When a N_i center in α-quartz SiO2 (P3_221, no. 154) (net magnetization 1 μB (q = -2), 0 μB (q = -3), metastable geometry for q = -2) is calculated with DD-r2SCAN (remark: one charge is never the lowest (negative U); an unsure charge correction; such values missed their lab check), the E(q = -2, Req of q = -3) − E(q = -2, Req of q = -2) is 2.05 eV and the E(q = -3, Req of q = -2) − E(q = -3, Req of q = -3) is 2.66 eV.

When a Pt_Ga center in beta-Ga2O3 (C2/m, no. 12) (Ga site, CN = 6 (O), d_avg = 2.00 Å, M = 0 μB (q = +1), 1 μB (q = 0)) is calculated with HSE06 hybrid DFT (remark: from an extrapolated curve; such values missed their lab check), the E(q = 0, Req of q = +1) − E(q = 0, Req of q = 0) is 1.48 eV and the mean number of phonons emitted (Huang–Rhys factor) on relaxing in charge state 0 from the charge +1 geometry is 33.

When an Ir_i center in monoclinic HfO2 (P2_1/c, no. 14) (net spin moment: 0 μB for charge +1, 1 μB for charge 0) is calculated with HSE06 hybrid DFT (remark: one charge is never the lowest (negative U); such values missed their lab check), the E(q = +1, Req of q = 0) − E(q = +1, Req of q = +1) is 2.02 eV, the mean number of phonons emitted (Huang–Rhys factor) on relaxing in charge state +1 from the charge 0 geometry is 83, the ħω_eff, charge state q = +1, along the +1/0 configuration coordinate is 22 meV and the ħω_eff, charge state q = 0, along the +1/0 configuration coordinate is 18 meV.

We ran r2SCAN meta-GGA on an Au_Ga center in InGaZnO4 (P2/m, no. 10) (cation-ordered structure, total magnetic moment 0 μB for q = 0 and 1 μB for q = -1) (remark: such values missed their lab check) and found that its E(q = 0, Req of q = -1) − E(q = 0, Req of q = 0) is 0.93 eV, its mean number of phonons emitted (Huang–Rhys factor) on relaxing in charge state 0 from the charge -1 geometry is 45, its ħω_eff, charge state q = 0, along the 0/-1 configuration coordinate is 16 meV, its ħω_eff, charge state q = -1, along the 0/-1 configuration coordinate is 15 meV and its PL FWHM (0 K, hole capture, initial charge -1) is 0.37 eV.

We ran HISS on an Ir_i center in 4H-SiC (net magnetization 1 μB (q = +2), 0 μB (q = +1), metastable geometry for q = +1) (remark: one charge is never the lowest (negative U); a lower electronic state was found; such values missed their lab check) and found that its E(q = +2, Req of q = +1) − E(q = +2, Req of q = +2) is 0.81 eV, its mean number of phonons emitted (Huang–Rhys factor) on relaxing in charge state +2 from the charge +1 geometry is 30, its ħω_eff, charge state q = +2, along the +2/+1 configuration coordinate is 25 meV, its E(q = +1, Req of q = +2) − E(q = +1, Req of q = +1) is 0.76 eV, its mean number of phonons emitted (Huang–Rhys factor) on relaxing in charge state +1 from the charge +2 geometry is 25 and its ħω_eff, charge state q = +1, along the +2/+1 configuration coordinate is 27 meV.

We ran DD-r2SCAN on an Au_Si center in beta-Si3N4 (net magnetization 0 μB (q = -1), 1 μB (q = -2), metastable geometry for q = -2) (remark: the spin is unsure; a lower electronic state was found; such values missed their lab check) and found that its E(q = -1, Req of q = -2) − E(q = -1, Req of q = -1) is 0.90 eV, its mean number of phonons emitted (Huang–Rhys factor) on relaxing in charge state -1 from the charge -2 geometry is 38, its ħω_eff, charge state q = -1, along the -1/-2 configuration coordinate is 19 meV, its E(q = -2, Req of q = -1) − E(q = -2, Req of q = -2) is 0.75 eV, its mean number of phonons emitted (Huang–Rhys factor) on relaxing in charge state -2 from the charge -1 geometry is 34 and its ħω_eff, charge state q = -2, along the -1/-2 configuration coordinate is 17 meV.

When a Fe_Al center in α-Al2O3 (R-3c, no. 167) (net spin moment: 3 μB for charge +2, 2 μB for charge +1) is calculated with DD-r2SCAN (remark: such values missed their lab check), the E(q = +2, Req of q = +1) − E(q = +2, Req of q = +2) is 0.83 eV, the mean number of phonons emitted (Huang–Rhys factor) on relaxing in charge state +2 from the charge +1 geometry is 9.8, the ħω_eff, charge state q = +2, along the +2/+1 configuration coordinate is 71 meV, the E(q = +1, Req of q = +2) − E(q = +1, Req of q = +1) is 0.88 eV, the mean number of phonons emitted (Huang–Rhys factor) on relaxing in charge state +1 from the charge +2 geometry is 10 and the ħω_eff, charge state q = +1, along the +2/+1 configuration coordinate is 75 meV.

We ran HISS on a W_Ga center in 3C-GaP (net spin moment: 2 μB for charge +1, 1 μB for charge 0) (remark: such values missed their lab check) and found that its E(q = +1, Req of q = 0) − E(q = +1, Req of q = +1) is 0.09 eV, its mean number of phonons emitted (Huang–Rhys factor) on relaxing in charge state +1 from the charge 0 geometry is 3.5, its ħω_eff, charge state q = +1, along the +1/0 configuration coordinate is 23 meV, its E(q = 0, Req of q = +1) − E(q = 0, Req of q = 0) is 0.10 eV, its mean number of phonons emitted (Huang–Rhys factor) on relaxing in charge state 0 from the charge +1 geometry is 3.5 and its ħω_eff, charge state q = 0, along the +1/0 configuration coordinate is 24 meV.

When the V_Ga–F_N complex in α-GaN (net spin moment: 1 μB for charge +2, 2 μB for charge +1) is calculated with DD-r2SCAN (remark: the spin is unsure; may be a broken-symmetry spin state; such values missed their lab check), the E(q = +2, Req of q = +1) − E(q = +2, Req of q = +2) is 0.66 eV, the mean number of phonons emitted (Huang–Rhys factor) on relaxing in charge state +2 from the charge +1 geometry is 17, the ħω_eff, charge state q = +2, along the +2/+1 configuration coordinate is 34 meV, the E(q = +1, Req of q = +2) − E(q = +1, Req of q = +1) is 0.54 eV, the mean number of phonons emitted (Huang–Rhys factor) on relaxing in charge state +1 from the charge +2 geometry is 14 and the ħω_eff, charge state q = +1, along the +2/+1 configuration coordinate is 33 meV.

We ran HSE06 hybrid DFT on a Ru_Zr center in monoclinic ZrO2 (net spin moment: 0 μB for charge -2, 1 μB for charge -3) (remark: a lower electronic state was found; one charge is never the lowest (negative U); such values missed their lab check) and found that its E(q = -2, Req of q = -3) − E(q = -2, Req of q = -2) is 2.33 eV.

We ran DD-r2SCAN on the H_i–Au_Si complex in diamond cubic Si (net spin moment: 1 μB for charge -1, 0 μB for charge -2) (remark: such values missed their lab check) and found that its E(q = -1, Req of q = -2) − E(q = -1, Req of q = -1) is 0.14 eV, its mean number of phonons emitted (Huang–Rhys factor) on relaxing in charge state -1 from the charge -2 geometry is 8.9, its ħω_eff, charge state q = -1, along the -1/-2 configuration coordinate is 15 meV, its E(q = -2, Req of q = -1) − E(q = -2, Req of q = -2) is 0.14 eV, its mean number of phonons emitted (Huang–Rhys factor) on relaxing in charge state -2 from the charge -1 geometry is 8.8 and its ħω_eff, charge state q = -2, along the -1/-2 configuration coordinate is 16 meV.

When interstitial H in diamond-cubic Ge (Fd-3m) (net spin 0 μB at charge +1 and 1 μB at charge 0) is calculated with HSE06 hybrid DFT (remark: one charge is never the lowest (negative U); such values missed their lab check), the E(q = +1, Req of q = 0) − E(q = +1, Req of q = +1) is 0.03 eV, the mean number of phonons emitted (Huang–Rhys factor) on relaxing in charge state +1 from the charge 0 geometry is 1.6, the ħω_eff, charge state q = +1, along the +1/0 configuration coordinate is 17 meV, the ħω_eff, charge state q = 0, along the +1/0 configuration coordinate is 14 meV and the PL FWHM (0 K, hole capture, initial charge 0) is 0.06 eV.

When a V_Si center in hafnon (HfSiO4) (net magnetization 1 μB (q = -3), 0 μB (q = -4), metastable geometry for q = -3) is calculated with HSE06 hybrid DFT (remark: one charge is never the lowest (negative U); an unsure charge correction; such values missed their lab check), the E(q = -3, Req of q = -4) − E(q = -3, Req of q = -3) is 0.96 eV, the mean number of phonons emitted (Huang–Rhys factor) on relaxing in charge state -3 from the charge -4 geometry is 30, the ħω_eff, charge state q = -3, along the -3/-4 configuration coordinate is 25 meV, the E(q = -4, Req of q = -3) − E(q = -4, Req of q = -4) is 1.49 eV, the mean number of phonons emitted (Huang–Rhys factor) on relaxing in charge state -4 from the charge -3 geometry is 42 and the ħω_eff, charge state q = -4, along the -3/-4 configuration coordinate is 30 meV.

We ran HSE06 hybrid DFT on a N_Si center in zinc-blende SiGe (F-43m, no. 216) (ordered alloy, total magnetic moment 1 μB for q = 0 and 0 μB for q = -1, metastable configuration for q = -1) (remark: the same atoms are lower as another defect; such values missed their lab check) and found that its E(q = 0, Req of q = -1) − E(q = 0, Req of q = 0) is 0.04 eV, its mean number of phonons emitted (Huang–Rhys factor) on relaxing in charge state 0 from the charge -1 geometry is 1.4, its ħω_eff, charge state q = 0, along the 0/-1 configuration coordinate is 26 meV, its E(q = -1, Req of q = 0) − E(q = -1, Req of q = -1) is 0.04 eV, its mean number of phonons emitted (Huang–Rhys factor) on relaxing in charge state -1 from the charge 0 geometry is 1.3 and its ħω_eff, charge state q = -1, along the 0/-1 configuration coordinate is 26 meV.

When a Ge_N center in w-AlN (net spin moment: 2 μB for charge +1, 1 μB for charge 0) is calculated with r2SCAN meta-GGA (remark: such values missed their lab check), the E(q = +1, Req of q = 0) − E(q = +1, Req of q = +1) is 0.71 eV, the mean number of phonons emitted (Huang–Rhys factor) on relaxing in charge state +1 from the charge 0 geometry is 15, the ħω_eff, charge state q = +1, along the +1/0 configuration coordinate is 38 meV, the E(q = 0, Req of q = +1) − E(q = 0, Req of q = 0) is 0.78 eV, the mean number of phonons emitted (Huang–Rhys factor) on relaxing in charge state 0 from the charge +1 geometry is 15 and the ħω_eff, charge state q = 0, along the +1/0 configuration coordinate is 43 meV.

We ran HISS on a S_O center in bixbyite In2O3 (Ia-3, no. 206) (net spin moment: 0 μB for charge +2, 1 μB for charge +1) (remark: a lower electronic state was found; one charge is never the lowest (negative U); such values missed their lab check) and found that its E(q = +2, Req of q = +1) − E(q = +2, Req of q = +2) is 2.81 eV, its mean number of phonons emitted (Huang–Rhys factor) on relaxing in charge state +2 from the charge +1 geometry is 57, its ħω_eff, charge state q = +2, along the +2/+1 configuration coordinate is 48 meV and its ħω_eff, charge state q = +1, along the +2/+1 configuration coordinate is 25 meV.

When a Fe_C center in cubic diamond (C) (net spin moment: 1 μB for charge +1, 0 μB for charge 0) is calculated with HISS (remark: such values missed their lab check), the E(q = +1, Req of q = 0) − E(q = +1, Req of q = +1) is 0.06 eV, the mean number of phonons emitted (Huang–Rhys factor) on relaxing in charge state +1 from the charge 0 geometry is 0.52, the ħω_eff, charge state q = +1, along the +1/0 configuration coordinate is 123 meV, the E(q = 0, Req of q = +1) − E(q = 0, Req of q = 0) is 0.07 eV, the mean number of phonons emitted (Huang–Rhys factor) on relaxing in charge state 0 from the charge +1 geometry is 0.52 and the ħω_eff, charge state q = 0, along the +1/0 configuration coordinate is 127 meV.